We ran transition-state theory on r²SCAN+rVV10 on the reaction Si-H* + HfCl4 → Si-Cl* + HfHCl3 on SiC (4H polytype, (0001) surface, one H bound to each top Si) (at a gas pressure of 10 Pa, in a 0.98 nm² simulation cell) (remark: this method missed its lab check on sticking probabilities; on the hexagonally stacked one of this polytype's two terraces; other bonds change too) and found that its base-10 logarithm of the reverse rate coefficient in s⁻¹ at 250 °C is 8.0.
When the reaction [C6H13S]* + Hf(NMe2)4 → NMe2* + [C6H13S]Hf(NMe2)3 (Hf(NMe2)4 = tetrakis(dimethylamido)hafnium) at a full inhibitor layer of hexanethiol (bound by HexSH + OH* → C6H13S* + H2O; 4.2 per nm²), less one molecule per cell, on amorphous HfO2 with 6.7 OH per nm² (1.19 nm² cell, gas at 10 Pa) is calculated with transition-state theory on optB88-vdW//r²SCAN+rVV10 (remark: not checked against measurements; from a constrained structure, not a true saddle; in the adsorbed product the ligand only bridges to the surface; one patch of a glass that a learned potential made; the constraint may raise the top; with estimated vibrations), the base-10 logarithm of the reverse rate coefficient in s⁻¹ at 250 °C is 10.1.
We ran transition-state theory on rev-vdW-DF2//r²SCAN+rVV10 on the reaction [C4H9S]* + ZrCl4 → Cl* + [C4H9S]ZrCl3* at a full inhibitor layer of butanethiol (bound by BuSH → C4H9S* + ½ H2; 5.6 per nm²), less one molecule per cell, on bare (100) face of TiN (at a gas pressure of 10 Pa, in a 1.78 nm² simulation cell) (remark: not checked against measurements; from a constrained structure, not a true saddle; in the adsorbed product the ligand only bridges to the surface; other bonds change too; the reference layer relaxed to a lower form; with estimated vibrations) and found that its base-10 logarithm of the reverse rate coefficient in s⁻¹ at 250 °C is -3.5.
We ran transition-state theory on r²SCAN+rVV10 on the reaction MoO2Cl2 → MoO2Cl* + Cl* at a full inhibitor layer of trimethoxy(propyl)silane (bound by Si(nPr)(OMe)3 → SiC6H15O3* + ½ H2; 1.8 per nm²), less one molecule per cell, on bare Pt(111) (1.67 nm² cell, gas at 10 Pa) (remark: not checked against measurements; an unconfirmed saddle; with estimated vibrations) and found that its base-10 logarithm of the reverse rate coefficient in s⁻¹ at 400 °C is 11.6 and its log10 of the forward rate per site in s⁻¹ at 400 °C, ignoring the reverse reaction is 4.2.
When the reaction Ru(tmm)(CO)3 → Ru(tmm)(CO)2* + CO* (Ru(tmm)(CO)3 = tricarbonyl(trimethylenemethane)ruthenium) at a full inhibitor layer of trichloro(propyl)silane (bound by Si(nPr)Cl3 → SiC3H7Cl* + 2 Cl*; 1.3 per nm²) on bare Ru(0001) (1.57 nm² cell, gas at 10 Pa) is calculated with transition-state theory on rev-vdW-DF2//r²SCAN+rVV10 (remark: not checked against measurements; a higher saddle may lie on the way; the inhibitors move aside, over an unknown barrier; with estimated vibrations), the base-10 logarithm of the reverse rate coefficient in s⁻¹ at 250 °C is 9.9 and the log10 of the reactive sticking coefficient at 250 °C is 0.0.
When the reaction N-H* + HfI4 → N-HfI3* + HI at a full inhibitor layer of butanal (bound by butanal → C4H8O*; 0.9 per nm²) on amorphous Si$_{3}$N$_{4}$ with surface densities of 4.3 NH$_{2}$ and 4.3 NH per nm² (at a gas pressure of 10 Pa, in a 1.16 nm² simulation cell) is calculated with transition-state theory on rev-vdW-DF2//r²SCAN+rVV10 (remark: not checked against measurements; its edge-sharing tetrahedra may be unusually reactive; one patch of a glass that a learned potential made; other bonds change too; the slab has a lower form; with estimated vibrations), the base-10 logarithm of the reverse rate coefficient in s⁻¹ at 250 °C is 7.9, the E$_{a}$ for desorption of the gaseous product (Arrhenius, 250 °C) is 0.69 eV and the log10(k$_{des}$/s⁻¹) of the gaseous product at 250 °C is 9.2.
When the reaction O-H* + AsH3 → O-AsH2* + H2 on amorphous Al2O3 with 7.2 OH per nm² (1.11 nm² cell, gas at 10 Pa) is calculated with transition-state theory on optB88-vdW//r²SCAN+rVV10 (remark: r2SCAN+rVV10 missed its lab check on sticking probabilities; a lower path may exist; a product has no bond to the surface, and might desorb; includes a surface proton's move; one patch of a glass that a learned potential made; the slab has a lower form), the base-10 logarithm of the reverse rate coefficient in s⁻¹ at 250 °C is -1.0.
When the reaction MoO2(acac)2 → C10H13MoO6* + H* (by C-H scission; MoO2(acac)2 = bis(acetylacetonato)dioxomolybdenum) on Mo (110), bare (at a gas pressure of 10 Pa, in a 1.54 nm² simulation cell) is calculated with transition-state theory on rev-vdW-DF2//r²SCAN+rVV10 (remark: this method missed its lab check on sticking probabilities; other bonds change too), the base-10 logarithm of the reverse rate coefficient in s⁻¹ at 250 °C is 5.0 and the log10 of the reactive sticking coefficient at 250 °C is 0.0.
We ran transition-state theory on optB88-vdW//r²SCAN+rVV10 on the reaction Ru(dmbd)(CO)3 → Ru(dmbd)(CO)2* + CO (Ru(dmbd)(CO)3 = tricarbonyl(2,3-dimethylbutadiene)ruthenium) at a full inhibitor layer of (dimethylamino)trimethylsilane (bound by SiMe3(NMe2) + H* → SiC3H9* + C2H7N; 0.7 per nm²) on methylated a-SiO$_{2}$ representing SiOCH, with surface densities of 2.8 nm⁻² for Si-CH$_{3}$ and 1.4 nm⁻² for OH (at a gas pressure of 10 Pa, in a 1.45 nm² simulation cell) (remark: not checked against measurements; a product has no bond to the surface, and might desorb; from a constrained structure, not a true saddle; one patch of a glass that a learned potential made; the slab may have a lower form; with estimated vibrations) and found that its base-10 logarithm of the reverse rate coefficient in s⁻¹ at 250 °C is 9.4.
When the reaction Ru(EtCp)(NC4H4) → C11H12NRu* + H* (by C-H scission; Ru(EtCp)(NC4H4) = (ethylcyclopentadienyl)(pyrrolyl)ruthenium) on clean (001) surface of C54-TiSi$_{2}$ (at a gas pressure of 10 Pa, in a 1.57 nm² simulation cell) is calculated with transition-state theory on optB88-vdW//r²SCAN+rVV10 (remark: r2SCAN+rVV10 missed its lab check on sticking probabilities; its electronic state is in doubt; other bonds change too; the slab has a lower form), the base-10 logarithm of the reverse rate coefficient in s⁻¹ at 250 °C is 9.5.
When the reaction Hf(NEtMe)4 → C12H31HfN4* + H* (by C-H scission; Hf(NEtMe)4 = tetrakis(ethylmethylamido)hafnium) at a full inhibitor layer of 3-hexyne (bound by hexyne → C6H9* + ½ H2; 2.7 per nm²), less one molecule per cell, on bare Cu(111) (1.48 nm² cell, gas at 10 Pa) is calculated with transition-state theory on rev-vdW-DF2//r²SCAN+rVV10 (remark: not checked against measurements; a product has no bond to the surface, and might desorb; the inhibitors move aside, over an unknown barrier; with estimated vibrations), the base-10 logarithm of the reverse rate coefficient in s⁻¹ at 250 °C is 11.6.
When the reaction HfCp2Cl2 → Hf(C5H5)2Cl* + Cl* (HfCp2Cl2 = dichlorobis(cyclopentadienyl)hafnium) on hydroxylated monoclinic ZrO2(-111), with 4.5 bridging OH per nm² (1.33 nm² cell, gas at 10 Pa) is calculated with transition-state theory on optB88-vdW//r²SCAN+rVV10 (remark: r2SCAN+rVV10 missed its lab check on sticking probabilities), the base-10 logarithm of the reverse rate coefficient in s⁻¹ at 250 °C is 8.4.
We ran transition-state theory on r²SCAN+rVV10 on the reaction HfCl4 → HfCl3* + Cl* at a full inhibitor layer of tris(dimethylamino)(methyl)silane (bound by SiMe(NMe2)3 → SiC5H15N2* + C2H6N*; 1.3 per nm²) on bare W(110) (1.48 nm² cell, gas at 10 Pa) (remark: not checked against measurements; a higher saddle may lie on the way; a product has no bond to the surface, and might desorb; from a constrained structure, not a true saddle; other bonds change too; the inhibitors move aside, over an unknown barrier; the top may be a constrained point on the way into the layer; with estimated vibrations) and found that its base-10 logarithm of the reverse rate coefficient in s⁻¹ at 250 °C is -2.1.